First-principles data

Within r2SCAN, Er (P63/mmc, #194) is found to have a mean Bader charge on erbium atoms of 0.02 e. Within r2SCAN, MgSiF6 (P-31c, #163) is found to have a d_NN(Si–F) of 1.69 Å and a d_NN(Mg–F) of 2.00 Å.